Computed values

* BaMnPAs (space group I4/mmm), at 1 GPa: DFT-PBEsol unit cell dimension a 3.892 Å, c 22.99 Å, mass density 5.686 g/cm^3, mean nearest-neighbor separation 2.674 Å, shortest Mn–X distance (X in the first shell) 2.324 Å, longest center-to-vertex distance in the Mn coordination polyhedron 2.324 Å
* trigonal Zn2CdTe3 (space group P3m1): DFT-PBEsol unit cell dimension a 4.383 Å, c 10.81 Å, mass density 5.778 g/cm^3, mean nearest-neighbor separation 2.657 Å
* Co3ZnC (space group Pm-3m): DFT-PBEsol unit cell dimension a 3.686 Å, mass density 8.430 g/cm^3, mean nearest-neighbor separation 1.996 Å
* tetragonal V9HoGe4 (space group I4/mcm): DFT-PBE unit cell dimension a 8.322 Å, c 12.67 Å
* In4TeSeS2 (space group R3m): PBE+D3(BJ) unit cell dimension a 4.030 Å, c 49.35 Å, mass density 5.239 g/cm^3, mean nearest-neighbor separation 2.648 Å
* GaAl2As3 (space group I-4m2), +2% uniaxial strain along [001]: DFT-PBEsol unit cell dimension a 3.990 Å, c 17.35 Å, mass density 4.190 g/cm^3, mean nearest-neighbor separation 2.463 Å, shortest Al–X distance (X in the first shell) 2.463 Å, longest center-to-vertex distance in the Al coordination polyhedron 2.466 Å
* monoclinic MnSr3Si2O8 (space group C2/c): PBE+U unit cell dimension a 9.733 Å, length of lattice vector b 5.572 Å, c 14.13 Å, interaxial angle β in the conventional cell 91.20 deg
* orthorhombic NbTaCs2O6 (space group Pmm2), -1.2% biaxial strain in the (001) plane: DFT (r2SCAN) unit cell dimension a 3.786 Å, length of lattice vector b 7.575 Å, c 6.269 Å, mass density 5.871 g/cm^3, mean nearest-neighbor separation 2.110 Å, shortest Nb–X distance (X in the first shell) 1.783 Å